Simulation summary

TaRh7 (space group Fm-3m) | MS-PBEl | mean density of states in a window of roughly ±0.4 eV centred on EF 0.960 states/eV per atom
Sc4AsP2Se (space group P4/mmm) | DFT-HSE06 | formation energy -1.7 eV atom⁻¹
La5PbSiO12 (space group C2) | v2-sregTM | mean density of states in a window of roughly ±0.4 eV centred on EF 0.621 states/eV per atom
Ba4Ga (space group I4/m), (101) surface, 11.6 Å film | WC | workfunction 2.3 eV
BaO3(010) surface (space group Aea2), 10.7 Å slab | DFT-PBEsol | surface energy 0.4 J/m^2
In2PAs(100) surface (space group Pmn21), 6.3 Å slab | DFT-HSE06 | average distance from each atom to its closest neighbor 2.569 Å | film thickness (nucleus to nucleus) 4.847 Å | minimum nearest-neighbour distance 2.513 Å
Pb3CdSeTe3(010) surface (space group Cm), 8.8 Å slab | DFT-PBEsol | electron affinity χ 4.1 eV
gamma-InSe (space group R3m), Nb substituting for Se (site 1 of 2), 1 in 14 | DFT (LDA) | net spin magnetization integrated over the cell 1 Bohr magnetons | maximum atom-resolved spin moment 0.725 Bohr magnetons
HfSe3 (hafnium triselenide) (space group P21/m), Co-on-Se substitution (Co_Se) (site 1 of 3), 1 of 24 replaced | PBEsol+DMFT | largest persistent d-electron local moment in the paramagnet 1.878 Bohr magnetons | largest instantaneous d-shell magnetic moment 2.013 Bohr magnetons
YCuBC (space group P4/nmm), (100) surface, 5.3 Å film | DFT-PBEsol | workfunction 3.8 eV
CsO4Br(001) surface (space group I41/amd), 14.8 Å slab | DFT-HSE06 | surface energy 0.1 J/m^2
HfMoCN (space group P31m) | DFT-PBEsol | single-crystal elastic constant C33 546.1 GPa | single-crystal elastic constant C44 131.2 GPa | Poisson's ratio νH in the Hill approximation 0.307
Ir3Si2(11-20) surface (space group P-3m1), 6.0 Å slab | DFT-HSE06 (remark: doubtful: it includes the strain energy of another functional's geometry) | surface energy 2.5 J/m^2
NbIr (space group P4/mmm), Lu substituting for Nb, 25% Lu | DFT-PBEsol | mean density of states in a window of roughly ±0.4 eV centred on EF 0.871 states/eV per atom
AcOBr (space group P4/nmm), neutral O vacancy, 24-atom cell, from the pure elements | DFT-r2SCAN | E_f 6.9 eV
UNi2P2 (space group I4/mmm), Pd-on-Ni substitution (Pd_Ni), 1 of 10 replaced | DFT-PBEsol | lattice constant a 3.722 Å | length of lattice vector c 9.950 Å | ⟨d⟩ from the doped site to its 4 NNs 2.381 Å | ΔV/V (per-atom volumes) 1.696 %